B3LYP-D4/C-PCM run on the second transition state in the aqueous cleavage of the Si-Si bond of Si(SiH3)(OH)2-SiH3 (a cluster model of silicon) by HF2⁻, 3 further explicit waters, etchant at 1 mol/L, associative path; at this point: Si-Si breaks finished: d(Si–Si) for the bond to the leaving group = 3.273 angstrom, unsigned wavenumber of the imaginary mode = 69 cm-1
B3LYP-D4/C-PCM run on first transition state in the aqueous cleavage of the Si-Si bond of SiH(OH)-Si on an edge of a ten-atom cage cut from silicon and capped with H, as on a (100) face (a cluster model of silicon) by F⁻, 3 further explicit waters, etchant at 1 mol/L, associative path; at this point: Si-F forms finished: d(Si–Si) for the bond to the leaving group = 2.344 angstrom, unsigned wavenumber of the imaginary mode = 84 cm-1, silicon–fluorine separation along the forming bond = 2.365 angstrom, angle between the forming bond and the leaving-group bond = 81 deg